Calculated properties

Q: What does MACE-MPA-0 (machine-learned potential) give for Pb2Hg3SeTe4 (#107)?
A: The volume is 31.9 Å³ per atom.

Experiment gives CdSe (hexagonal, P63mc) a band gap of 1.74 eV.
Task: estimate the PBEsol+D3(BJ) result for cadmium(II) selenide (#166).
Answer: calculated smallest direct gap 0.342 eV

Q: What does DFT-PBEsol give for Hf2Ti2Mn3Ir (#47)?
A: The longest distance from Mn to its first shell of neighbours is 2.665 Å.

Q: What does DFT-r2SCAN give for Pt2NiSi3 (#160) (-3% isotropic strain within the (11-20) plane)?
A: The lattice constant a is 3.736 Å, the lattice constant c is 21.68 Å, the density is 9.790 g/cm³, the mean distance to the nearest neighbour is 2.368 Å, the shortest distance from Pt to its first shell of neighbours is 2.332 Å and the longest distance from Pt to its first shell of neighbours is 2.682 Å.

Task: estimate the DFT-PBEsol result for BaPt3B (#99).
Answer: bulk modulus 153 GPa

Q: What does DFT-PBEsol give for Ru3Ni2Co2 (#12)?
A: The density of states within about 0.2 eV of the Fermi level is 1.411 states/eV per atom, the spin polarisation near the Fermi level is -13.03 % and the largest spin moment on one atom is 1.215 μB.

Q: What does DD-RSH-CAM give for Ba2GaNbO6 (#123) (-1.6% uniaxial strain parallel to [100])?
A: The calculated smallest direct gap is 3.498 eV.

Q: What does r2SCAN-L give for LiZrCoSi (#216)?
A: The mean electron effective mass is 2.00 electron masses.

Q: What does DFT-PBEsol give for PbB2S4 (#97)?
A: The formation energy is -0.50 eV per atom.

Q: What does DFT-r2SCAN give for Rb2CuBr7 (#139)?
A: The volume is 34.3 Å³ per atom.

Task: estimate the mBEEF result for Pd3Sn7 (#229).
Answer: volume 22.2 Å³ per atom

Q: What does DFT-PBEsol give for CrAs2 (Pnnm) (spins up-up-down-down)?
A: The calculated band gap is 0.00 eV.